{"compound": "gaseous As(NH2)⁻", "system": "doublet, anion of: amidoarsenic", "method": "ωB97X-D3(BJ)", "distance between the arsenic and nitrogen atoms [angstrom]": 1.905}
{"compound": "gaseous As(NMe2)2", "method": "PBE0-D3(BJ)", "As-N bond distance, center to ligand [angstrom]": 1.838, "intrinsic atomic orbital (IAO) charge of the central As atom [e]": 0.49, "central-atom As charge from Bader charge analysis [e]": 0.93}